{"formula": "TiCu₃", "sg": "Pmmn", "xc": "DFT-LDA", "density of states within about 0.4 eV of the Fermi energy [states/eV per atom]": 0.594}
{"formula": "Mo₄ZrSTe₉", "sg": "Cm", "xc": "rVV10", "density of states within about 0.4 eV of the Fermi energy [states/eV per atom]": 0.414}
{"formula": "MgCu₅S₅Se", "sg": "P3m1", "case": "+0.75% biaxial strain in the (0001) plane", "xc": "HSE", "density of states within about 0.4 eV of the Fermi energy [states/eV per atom]": 0.517}
{"formula": "Ba₆Zn₂HgIn₃", "sg": "Immm", "case": "+6.75% shear strain between [010] and [100]", "xc": "r²SCAN", "density of states within about 0.4 eV of the Fermi energy [states/eV per atom]": 0.741, "energy relative to the unstrained structure [meV per atom]": 10.09, "stress in shear [GPa]": 1.300}
{"formula": "Sc2TiN3", "sg": "I4/mmm", "xc": "HSE12s", "density of states within about 0.4 eV of the Fermi energy [states/eV per atom]": 0.191}
{"formula": "CaCo₃V₄O₁₂", "sg": "Im3̄", "xc": "GGA-PBEsol", "remark": "doubtful", "density of states within about 0.4 eV of the Fermi energy [states/eV per atom]": 0.841, "spin polarisation in the vicinity of the Fermi level [%]": -26.38}
{"formula": "Cu₁₂Zn₃Sn", "sg": "P4/mmm", "case": "at 4 GPa", "xc": "MVS", "density of states within about 0.4 eV of the Fermi energy [states/eV per atom]": 0.262}
{"formula": "Zr5TaRu8Ga2", "sg": "P2/m", "case": "+0.8% biaxial strain in the (100) plane", "xc": "HSE", "density of states within about 0.4 eV of the Fermi energy [states/eV per atom]": 0.228, "energy relative to the unstrained structure [meV per atom]": 2.320, "⟨σ_∥⟩ (tension positive) [GPa]": 2.845}
{"formula": "HfV₂Ta₆C₆", "sg": "Immm", "xc": "OFR2", "density of states within about 0.4 eV of the Fermi energy [states/eV per atom]": 0.463}
{"formula": "CuMoSe₄", "sg": "P1̄", "case": "P-1 order with 67% unlike pairs", "xc": "HSE", "remark": "doubtful: a label or description may not fit the structure that was computed", "density of states within about 0.4 eV of the Fermi energy [states/eV per atom]": 0.410}
{"formula": "NiSn2P3", "sg": "Cm", "xc": "DFT-LDA", "density of states within about 0.4 eV of the Fermi energy [states/eV per atom]": 0.275}
{"formula": "La₂Y₄Li₅Ag", "sg": "I4/mmm", "xc": "GGA-PBEsol", "density of states within about 0.4 eV of the Fermi energy [states/eV per atom]": 1.193}
{"formula": "HgInGa₄Se₈", "sg": "P4̄2m", "case": "+0.5% biaxial strain in the (001) plane", "xc": "WC", "density of states within about 0.4 eV of the Fermi energy [states/eV per atom]": 0.252}
{"formula": "Pb₂GeTe₄", "sg": "P2₁/m", "xc": "DFT-LDA", "density of states within about 0.4 eV of the Fermi energy [states/eV per atom]": 0.278}
{"formula": "Ta3NbFe4Co4Ga4", "sg": "P-43m", "case": "+1.5% biaxial strain in the (111) plane", "xc": "GGA-PBEsol", "density of states within about 0.4 eV of the Fermi energy [states/eV per atom]": 0.623, "spin polarisation in the vicinity of the Fermi level [%]": 49.80, "largest single-site spin moment (m_max) [μ_B]": 0.586, "⟨σ_∥⟩ (tension positive) [GPa]": 6.228}
{"formula": "Ni₈PdAu₃", "sg": "P6̄m2", "xc": "r²SCAN", "density of states within about 0.4 eV of the Fermi energy [states/eV per atom]": 1.188, "spin polarisation in the vicinity of the Fermi level [%]": -70.92, "largest single-site spin moment (m_max) [μ_B]": 0.908}